r²SCAN run on Pd7Ni5 in C2/m finished: magnetic moment = 0.57 μB/atom
a hydrogen-like model (on r2SCAN's band mass) run on chalcopyrite ZnGeSb2 in I-42d, point defect Bi_Zn (remark: a hydrogen-like estimate) finished: defect's donor level by HSE06, below the conduction-band bottom = 0.00 eV, defect's deepest level by HSE06, from the nearer band edge = 0.00 eV
HSE06+D3 run on ZrS3 in P21/m finished: volume = 19.8 Å³/atom
a hydrogen-like model (on r2SCAN's band mass) run on Ag2CdSnTe4 in I-42m, interstitial Al (remark: a hydrogen-like estimate) finished: defect's donor level, below the conduction-band bottom = 0.01 eV
r²SCAN run on Be8WGe7As16 in I-4, (1 0 2) facet (remark: may be polar) finished: surface energy = 0.92 J/m2
r²SCAN run on Nb24InLa7O72 in Cm finished: formation energy = -3.05 eV/atom
r²SCAN run on HfRhSi in Pnma, (201) surface finished: work function = 4.11 eV
RPBE run on Zr2YN3 in I4/mmm finished: adsorption energy of CO by RPBE = -0.721 eV